Calculated properties

bond scission step c-[C(CCH)CCHCHCHCH]* → c-[CCCHCHCHCH]* + CHC* on Ru(10-15) | optB88-vdW//rev-vdW-DF2 (remark: not checked against measurements) | reaction energy E_rxn, non-interacting separate adsorbates -0.08 eV
SiHI(ads) → SiH(ads) + I(ads) on Si-terminated PtSi(011) (axes b < a < c) | optB88-vdW//rev-vdW-DF2 (remark: not checked against measurements) | reaction energy E_rxn, non-interacting separate adsorbates -0.37 eV
CH2CHCH2* dissociation to CH2CHCH* + H* over Si-precovered, Si-terminated CoSi2(111) (16.1 adatoms/nm²), 1.12 nm² surface supercell | rev-vdW-DF2 (remark: not checked against measurements) | reaction energy E_rxn, non-interacting separate adsorbates 0.20 eV
Si(100)-(2×1):H with one H per dimer atom, reaction SiMe3(NMe2) → SiMe3* + NMe2* (opening one of the surface's Si-Si bonds; SiMe3(NMe2) = (dimethylamino)trimethylsilane), 1.18 nm² surface unit cell | ωB97M-V//r²SCAN+rVV10 (remark: not checked against measurements) | reaction energy to the adsorbed products, relative to the separated reactants -0.12 eV
AlHI2* → AlI2* + H* on Al/Rh-terminated RhAl(110) | rev-vdW-DF2 (remark: this method puts whole depositions too far uphill; a bond is so stretched that an adsorbate may be little more than its pieces; a pose with a barely broken bond is lower) | reaction energy E_rxn, non-interacting separate adsorbates -0.02 eV
amorphous SiO2 with 4.1×10¹⁴ OH/cm², reaction O-H* + (O)2Si(SiCl3)Cl* → (O)3Si(SiCl3)* + HCl (later ligand exchange; following O-H* + Si2Cl6 → O-Si(SiCl3)Cl2* + HCl and then O-H* + O-Si(SiCl3)Cl2* → (O)2Si(SiCl3)Cl* + HCl; the grafted Si is bonded to two O of the surface; SiCl3 = trichlorosilyl), surface cell area 1.45 nm² | ωB97M-V//r²SCAN+rVV10 with a CCSD(T) cluster correction (remark: not checked against measurements; may be largely strain; one patch of a glass that a learned potential made) | energy of reaction to the separated products 2.00 eV | ΔE_rxn (adsorbed products, before desorption) 1.78 eV | energy needed to release the adsorbed product into the gas phase 0.22 eV
the reaction SiH3SiH2SiH2* → SiH2SiH2* + SiH3* on Si-terminated TaSi2(10-12) | r²SCAN+rVV10//rev-vdW-DF2 (remark: not checked against measurements; an adsorbate has partly split) | reaction energy E_rxn, non-interacting separate adsorbates -0.84 eV
cyclo[CH2CH2CHCHCH](ad) → HCp(ad) + H(ad) step on the mixed Al/Ni termination of NiAl(110) | rev-vdW-DF2 (remark: not checked against measurements) | reaction energy E_rxn, non-interacting separate adsorbates 0.01 eV